IrPdCuSn [F-43m] | r2SCAN | lightness in the CIE L*a*b* color space: 77 | CIE 1976 a* coordinate: -4 | CIE b*: 9 | CIE 1976 a,b chroma: 10
SrCu2Au4 [I4/mmm] | r2SCAN | lightness in the CIE L*a*b* color space: 82 | CIE 1976 a* coordinate: 4 | CIE b*: 6 | CIE 1976 a,b chroma: 7